Calculated properties

r2SCAN run on AuAlWO6 (P-1) finished: net magnetic moment μ = 0.00 μ_B/atom
r2SCAN+rVV10 run on AlZn2PN4 (Pc) finished: mean atomic volume = 10.3 Å³/atom
r2SCAN+U run on AlFeO3 (R3c) finished: ΔHf = -2.52 eV per atom
r2SCAN+rVV10 run on Ta2TiO7 (P2_1/c) finished: crystal density = 7.64 g/cm3, formation energy ΔEcp relative to the most competing phases = 9 meV per atom, atomisation energy per atom = 7.35 eV per atom
r2SCAN run on Ta3BN (Cmcm) finished: ΔHf = -0.93 eV per atom
r2SCAN+rVV10 run on PtSnSb (P213), no spin finished: crystal density = 10.52 g/cm3, atomisation energy per atom = 4.55 eV per atom, N(EF) = 0.636 per eV per atom
HSE06 run on AgNOF4 (P2_1/c) finished: net magnetic moment μ = 0.00 μ_B/atom
r2SCAN run on PtAu2O5 (C2/m) finished: mean atomic volume = 15.3 Å³/atom
r2SCAN run on WAlLu2N5 (P2_1/c), no spin finished: mean atomic volume = 14.3 Å³/atom
r2SCAN+U run on W2Nb2Cr5O18 (P-42_1m) finished: bulk modulus B0 = 232 GPa
r2SCAN run on VCrCoCaSe6 (C2/m) finished: ΔHf = -0.96 eV per atom
r2SCAN run on RuZrCu2O6 (P2_1) finished: ΔHf = -1.65 eV per atom
r2SCAN run on Al4Co5Si (P4/mmm) (remark: the magnetic order is undecided) finished: maximum local moment m_max = 0.73 Bohr magnetons, magnetic polarization J = 0.18 T, abs(P(EF)) = 60 %, energy advantage of parallel spin alignment over the best alternative arrangement = 1 meV per magnetic atom
r2SCAN+rVV10 run on Zr2OSe3 (Ibam) finished: net magnetic moment μ = 0.00 μ_B/atom
r2SCAN run on ZrNbWN5 (Pnma) finished: crystal density = 7.25 g/cm3, atomisation energy per atom = 6.50 eV per atom
r2SCAN run on Fe5Mn4 (P4/nmm) finished: mean atomic volume = 13.0 Å³/atom
r2SCAN run on ordered CaFeAs1.5P0.5 (Pm) finished: net magnetic moment μ = 0.00 μ_B/atom
r2SCAN run on Al2Mn6NbTi3 (P3m1) finished: maximum local moment m_max = 2.82 Bohr magnetons, magnetic polarization J = 0.02 T, abs(P(EF)) = 1 %
HSEsol run on SnHgCs2 (Cmcm) finished: theoretical minimum direct energy gap = 0.61 eV, theoretical band gap including spin-orbit coupling = 0.59 eV, crystal density = 5.44 g/cm3, formation energy ΔEcp relative to the most competing phases = -31 meV per atom
r2SCAN+rVV10 run on Mg3As2 (P6_3/mmc) finished: theoretical energy gap = 1.77 eV [measured: Mg3As2 (cubic, Ia-3): band gap = 2.6 eV]
PBEsol+DMFT at 600 K with a fixed double counting run on Pd5Co3 (P4/mmm), double counting: fixed, kelvin: 600 finished: proportion of states on the magnetic ions at the poorer edge of the DMFT band gap, defined as 0 if the gap is absent or set by a broad band = 0.00 %, average long-lived magnetic moment of the Co atoms from DMFT = 1.90 Bohr magnetons
r2SCAN run on BaLiB8 (P4/nmm) finished: net magnetic moment μ = 0.00 μ_B/atom
r2SCAN run on Cd3Be2O5 (P21/c) finished: theoretical minimum direct energy gap = 0.76 eV
r2SCAN+U run on InFeO3 (R3m) finished: crystal density = 6.14 g/cm3
r2SCAN+U run on Sc6FeCu5O13 (P-6m2) (remark: the magnetic order is undecided) finished: net magnetic moment μ = 0.07 μ_B/atom
r2SCAN run on half-Heusler NiScSb finished: crystal density = 6.67 g/cm3, formation energy ΔEcp relative to the most competing phases = -239 meV per atom, atomisation energy per atom = 4.73 eV per atom
r2SCAN+rVV10 run on Zn2Sb2S5 (Cmc2_1) finished: ΔHf = -0.55 eV per atom
the relaxation of a second structure type (r2SCAN) run on wurtzite LiBr (P6_3mc) finished: DFT bandgap difference (zinc blende minus original structure) = 0.01 eV, ΔV/V_initial (initial phase → zinc blende) = -0.20 %
r2SCAN+U run on TiRhScO6 (P312) finished: ΔHf = -2.45 eV per atom
r2SCAN run on Ga3NiV4 (P-4m2) finished: mean atomic volume = 13.6 Å³/atom
r2SCAN run on Ir2CoMn (C2/m) finished: maximum local moment m_max = 3.59 Bohr magnetons, magnetic polarization J = 0.79 T, abs(P(EF)) = 13 %, energy advantage of parallel spin alignment over the best alternative arrangement = -107 meV per magnetic atom
r2SCAN+U run on Mo2Fe4O9 (P-1) finished: modulus of elasticity in shear = 77 GPa, Young's modulus of elasticity = 207 GPa